La6Co6Ni6As11P (C222) by r²SCAN => density of states within about 0.4 eV of the Fermi level 0.564 states/eV per atom
CaLa$_{2}$P(11$\bar{2}$0) surface (No. 166), 8.0 Å slab by vdW-DF-C09 => density of states within about 0.2 eV of the Fermi level 1.294 states/eV per atom
Y$_{5}$Pd$_{4}$In(110) surface (No. 123), 7.4 Å slab by HSE06 (remark: doubtful) => density of states within about 0.2 eV of the Fermi level 0.497 states/eV per atom
Mg$_{3}$Hf$_{2}$TaN$_{6}$ (No. 12) by PET-MAD-S 1.6 (machine-learned potential) => formation energy -1.6 eV/atom